Computed values

DFT-PBEsol predicts that the Ba-Pt-Cd compound BaPt4Cd in #216 (remark: without LO-TO splitting) has a highest phonon wavenumber at q = 0 (without LO–TO splitting) of 206 cm⁻¹.
DFT-PBEsol gives Si5C3 in #160 (ε_[0001] = +2%, uniaxial) an average volume per atom of 12.2 Å³/atom.